Within DFT (PBEsol), the band of the bend of OH bonded to Si (mixed with the Si-O stretch of OH bonded to Si; motion of the slab's own bonds; the 3rd highest in wavenumber of 3 such; one mode per cell) at the reacting site before the step O-Ru(C5H5)(CO)2* + H2O → O-Ru(OH)(CO)2* + CpH (earlier: RuCpEt(CO)2 binds at O-H and loses Et as C2H6) on α-cristobalite SiO₂(101) slab bearing 4.9 single silanols (≡Si-OH) per square nanometer of surface (A_cell = 1.6 nm²) (remark: not checked against measurements) is found to have an out-of-plane IR intensity per cell of 30 km/mol.